Simulation summary

thermal Cu(hfac)(cod)/SiH(CH₃)₃ ALD process for Cu on Cu(111), doses: 10 Pa for 2 s then 100 Pa for 10 s, with 5 s purges, cod: 1,5-cyclooctadiene, hfac: hexafluoroacetylacetonate by a mean-field microkinetic model on optB88-vdW//rev-vdW-DF2 (worse than guessing on published processes) (remark: this model missed its lab check; the precursor already loosens a ligand as it lands; the model has no sink for the precursor's carbon, so any that stays limits growth; self-limited growth) -> net Cu growth per cycle (100 °C) 2.6 atoms/nm²